Calculated properties

At the r2SCAN meta-GGA level, calcium tin oxide (Ca3SnO4) [P21/m, no. 11] shows a heat of formation of -2.67 eV per atom.

At the r2SCAN meta-GGA level, MgCuZn3 intermetallic [P-3m1, no. 164] shows a heat of formation of -0.12 eV per atom.